Simulation summary

With HSE06, we obtain for substitutional F on the O site in amorphous Ga-Zn-O (Ga:Zn = 1:1) (at an O site originally bonded to Ga at 1.84 Å, Ga at 1.89 Å, Zn at 1.91 Å) (remark: a learned potential made the glass; not checked against measurements; one site in one model; includes a lasting rearrangement of the glass) a Fermi level, counted upwards from the conduction band minimum, at which the ion takes two electrons and parts into a neutral O vacancy and a distant ion (charge +1) of 0.03 eV.
Calculations on the etch step *OH + *OH → *O + H2O(g) (H2O forming from OH and a neighbouring OH; once the site has reacted with 2 HBr) on h-La₂O₃(0001), bare (1.20 nm² cell) with HSE06-D3(BJ)//r²SCAN+rVV10 (remark: the initial surface may have a lower form) yield a computed thin-slab bandgap (before the etch step, surface states included) of 5.21 eV, a highest occupied level of the slab relative to the vacuum level before reaction of -7.09 eV and a lowest unoccupied level of the slab relative to the vacuum level before reaction of -1.87 eV.
Calculations on Li on Hf's site in HfO2 in P42/nmc with DD-RSH-CAM yield a nearest-neighbour Li–O distance, charge state -3 of 2.16 Å and a magnitude of the Li displacement from its lattice site for defect charge -3 of 0.01 Å.
With r²SCAN ΔSCF, we obtain for substitutional Cd on the Ga site (Cd_Ga) in GaP (gallium phosphide) (charge -1, atom: Ga with 4 P at 2.32 to 2.37 Å, 3.9 Å from the defect) (remark: such values missed their lab check, which had only other elements; one k-point can split like atoms by about 0.3 eV) a Ga 2p binding energy shift with respect to the pristine bulk of -0.34 eV, an initial-state Ga 2p binding-energy shift with respect to the pristine crystal of -0.34 eV and a ΔEB(Ga 2p) due to final-state effects (vs. the pristine host) of 0.00 eV.